Zn(NH3)2(NH2)Br (P21/c): calculated and measured properties

Density. Calculations give 2.4 g/cm³ with r2SCAN+rVV10. In the lab it is 2.28 g/cm³ (single crystal, 100 K, X-ray density, single-crystal X-ray diffraction).